DFT results

compound  case  theory  remark  log10 of the uptake rate on Cu(111) over that on SiOCH (250 °C)  log10 of the uptake rate on Cu(111) over that on SiOCH (350 °C)
adsorbate-free Cu(111) against model SiOCH (methylated a-SiO₂, 2.8 Si-bound CH₃ and 1.4 OH per square nanometre)  initial uptake of bis(ethylcyclopentadienyl)ruthenium after the inhibitor (diethylamino)trimethylsilane (100 Pa; a layer with a one-molecule gap in each cell wherever it stays, which leaves SiOCH with none), precursor partial pressure 10 Pa  transition-state theory on r2SCAN+rVV10 (no better than guessing on published processes)  this method missed its lab check on sticking probabilities; first steps on ideal surfaces, not a film's selectivity; one patch of a glass that a learned potential made; the slab may have a lower form; this approach missed its lab check on selectivity; uptake on Cu(111) may be too high; uptake on SiOCH may be too high  15.8  12.6